With DD-RSH-CAM with spin-orbit coupling, we obtain for barium zinc oxysulfide in Cmcm, no. 63 a theoretical excess of the least direct gap over the band gap by DD-RSH-CAM of 0.38 eV.
Calculations on NaBeN in P63/mmc with DD-RSH-CAM yield a theoretical excess of the least direct gap over the band gap by DD-RSH-CAM of 0.00 eV.
Calculations on AgMgN in Fddd, no. 70 with DD-RSH-CAM with spin-orbit coupling yield a theoretical excess of the least direct gap over the band gap by DD-RSH-CAM of 0.00 eV.
With DD-RSH-CAM with spin-orbit coupling, we obtain for CdFNaO in P4/nmm, no. 129 a theoretical excess of the least direct gap over the band gap by DD-RSH-CAM of 1.64 eV.
With DD-RSH-CAM, we obtain for potassium silicide in I-43m, no. 217 a theoretical excess of the least direct gap over the band gap by DD-RSH-CAM of 0.00 eV.
With DD-RSH-CAM, we obtain for pure-silica chabazite (SiO2) a theoretical excess of the least direct gap over the band gap by DD-RSH-CAM of 0.01 eV.
Calculations on CuPt-ordered Ga0.5Al0.5As in R3m, no. 160 with DD-RSH-CAM with spin-orbit coupling yield a theoretical excess of the least direct gap over the band gap by DD-RSH-CAM of 0.00 eV.
With DD-RSH-CAM, we obtain for AlKMgP2 in I-4m2, no. 119 a theoretical excess of the least direct gap over the band gap by DD-RSH-CAM of 0.28 eV.